Hf2ZnIn, (110)-cut slab, about 8 Å thick, with Ga for the outermost In; v2-sregTM; density of states within about 0.2 eV of the Fermi energy 0.894 states/eV per atom
SO3 (space group P2_1/c), substitutional Sb impurity at the S site, 25% Sb; r2SCAN+D3(BJ)-ATM; total spin moment ms of the cell 1 μB; largest local spin magnetic moment μ_spin 0.792 μB
CaYCu2Ge2(11-20) surface (space group P-3m1), 8.4 Å film; r2SCAN+SOC; calculated electronic band gap 0.00 eV
Ca2MgAg3Al4 (space group P-4m2), neutral Al-on-Ca antisite, 30-atom cell; PBEsol; density of states within about 0.4 eV of the Fermi energy 0.442 states/eV per atom
ordered Mg0.5Cd0.5Se0.5Te0.5 (space group I2_12_12_1), substitutional Al impurity at the Mg site, 10% Al; HSE06; calculated widest DOS gap near the Fermi level EF 1.953 eV; calculated HOMO-LUMO energy gap ΔEHL 0.000 eV
AsSeCl (space group P6_3mc); r2SCAN+D3(BJ); effective mass of electrons 0.31 m_0
La2Fe4AsPN2 (space group Amm2); r2SCAN (remark: doubtful: two programs disagree under PBEsol); largest local spin magnetic moment μ_spin 2.905 μB
TiCoNi4Al4 (space group Cm); PBEsol (remark: without LO-TO splitting); highest phonon wavenumber at q = 0 (without LO–TO splitting) 355 cm-1
Hf4BiAsP2 (space group P-6m2); r2SCAN; ΔHf -1.13 eV atom⁻¹
Ni(001) surface, 12.1 Å film; r2SCAN; magnetization M 0.73 μB per atom
IrCoRhAl4 (space group Amm2); WC (remark: doubtful: it includes the strain energy of another functional's geometry); IrRh2Al4–IrCo2Al4 mixing energy (Cmmm endmembers as reference) 5.742 meV per atom
ordered Sc0.6Ga0.2Al0.2N (space group Imm2); SevenNet-l3i5 (machine-learned potential) (remark: without LO-TO splitting); highest phonon wavenumber at q = 0 (without LO–TO splitting) 697 cm-1